{"compound": "Ba3Mg2Bi4", "space_group": "C2/m", "method": "r2SCAN+rVV10", "L* value": 70, "a* value": -1, "b*": -4, "C*": 4}